DFT results

Calculations on the (1 0 0) face of RuNiCaGe2 in I-4m2 (film 6.0 angstroms in thickness) with optB86b-vdW yield a density of states N(E) averaged over approximately EF ± 0.2 eV of 0.699 states/eV per atom. With DFT-PBEsol, we obtain for the Se_P defect (3-fold site) in NiRhP in P31m (1 out of 9) an energy of substitution of 1.51 eV. With hybrid DFT (HSE06), we obtain for the V_Ga^× defect in GaAuPt6 in P4/mmm (32-atom supercell) a density of states N(E) averaged over approximately EF ± 0.4 eV of 0.682 states/eV per atom. Calculations on the V_Co^× defect in NiCoCuO4 in Imma (28-atom supercell) with PBEsol+DMFT yield a largest lasting magnetic moment of any d shell in the paramagnetic regime of 0.809 μB and a maximum instantaneous local moment of a d shell of 1.245 μB. With hybrid DFT (HSE06), we obtain for a neutral Hg vacancy in Cd2HgZnS4 in P1 (32-atom cell) (remark: doubtful: the moment doesn't fit the electron count, so bands are partly filled on this k-mesh) a theoretical max. energy gap near EF of 1.641 eV, a theoretical HOMO-LUMO energy gap ΔEHL of 0.000 eV, a net spin magnetisation per cell of 1.751 μB and a largest local magnetic moment (spin contribution) of 0.340 μB. Calculations on Ni4Ir in I4/m with DFT (LDA) (remark: doubtful: the smearing may have much effect on the result) yield a largest local magnetic moment (spin contribution) of 0.000 μB. With DFT (r2SCAN), we obtain for the (1 0 0) face of Sc3Y4 in I4/mmm (film 8.5 angstroms in thickness) (remark: doubtful: it includes the strain energy of another functional's geometry) a surface energy γ of 1.11 J/m^2. With hybrid DFT (HSE06), we obtain for the Hg_Cd defect in GaCd2AgS4 in I-42m (1 out of 8) a theoretical max. energy gap near EF of 1.961 eV and a theoretical HOMO-LUMO energy gap ΔEHL of 1.961 eV. Measurements on GaCd2AgS4 (orthorhombic) find an optical gap of 2.15 eV (300 K, n-type). With DFT (LDA), we obtain for the (1 1 0) face of Na5BrI4 in I4/mmm (film 12.7 angstroms in thickness) (remark: doubtful: it includes the strain energy of another functional's geometry) a surface energy γ of 0.19 J/m^2. Calculations on Cu substituting for Ca in Ca6VO8 in Fm-3m (1 in 12) with DFT (r2SCAN) yield a spin polarization near the Fermi level of 94.84 %, a net spin magnetisation per cell of 1 μB and a largest local magnetic moment (spin contribution) of 0.588 μB. With hybrid DFT (HSE06), we obtain for the (1 0 0) face of Zn4CdO5 in I-4 (film 14.7 angstroms in thickness) a CBM depth below vacuum of 4.66 eV. With OFR2, we obtain for the Ir_Pt defect in PtRh2Mg6 in P-3m1 (1 out of 4) (remark: doubtful: it includes the strain energy of another functional's geometry) an energy of substitution of 1.02 eV. With SG4, we obtain for the (110) surface of YbAu2 in I4/mmm (12.9 Å film) (remark: doubtful) a density of states N(E) averaged over approximately EF ± 0.2 eV of 0.283 states/eV per atom. Calculations on Ga2Sc3N5 in Immm with HISS yield a theoretical direct band gap of 2.768 eV. With N12, we obtain for BiZr2O2 in I4/mmm a density of states N(E) averaged over approximately EF ± 0.4 eV of 0.345 states/eV per atom. Calculations on the (1 0 0) face of Ta2ZrSi2 in P4/mbm (film 10.3 angstroms in thickness) with SOGGA yield a density of states N(E) averaged over approximately EF ± 0.2 eV of 0.734 states/eV per atom.